Calculated properties

[HSE06 with spin–orbit coupling] β-BiAgSe₂, electrons as charge carriers: (S²σ/τ)_max at T = 300 K = 4.9 ×10¹⁰ W/(m K² s), (S²σ/τ)_max at T = 600 K = 17 ×10¹⁰ W/(m K² s), (S²σ/τ)_max at T = 900 K = 40 ×10¹⁰ W/(m K² s)
[r²SCAN with spin–orbit coupling] Sr4Ti5Si4O22 [C2/m], electrons: (S²σ/τ)_max at T = 300 K = 5.2 ×10¹⁰ W/(m K² s), (S²σ/τ)_max at T = 600 K = 9.7 ×10¹⁰ W/(m K² s), (S²σ/τ)_max at T = 900 K = 13 ×10¹⁰ W/(m K² s)
[HSE06 with spin–orbit coupling] CsCa(NO2)3 [R3], electrons (remark: The electrons are so heavy that they may hop rather than move in bands, which the calculation assumes): (S²σ/τ)_max at T = 300 K = 11 ×10¹⁰ W/(m K² s), (S²σ/τ)_max at T = 600 K = 12 ×10¹⁰ W/(m K² s), (S²σ/τ)_max at T = 900 K = 10 ×10¹⁰ W/(m K² s)
[HSE06 with spin–orbit coupling] CdAlAsSe [R3m], holes: (S²σ/τ)_max at T = 300 K = 6.7 ×10¹⁰ W/(m K² s), (S²σ/τ)_max at T = 600 K = 23 ×10¹⁰ W/(m K² s), (S²σ/τ)_max at T = 900 K = 47 ×10¹⁰ W/(m K² s)